| Formula | System | Method | Remark | Energy of the final state relative to the neutral passivated site alone and a hole at the valence edge of Si [eV] |
|---|---|---|---|---|
| Si dangling bond with two Si and one O back bonds near the interface of Si(001) with a HfO₂/SiO₂ stack | 0.5 Å into the Si from interface 4, the lower (001) face of Si against SiO2, total charge +1, reaction: Si-H → bare Si + H on a nearby anion | HSE | one path at one site in one model; the products have a lower arrangement; this method missed its lab check | 2.03 |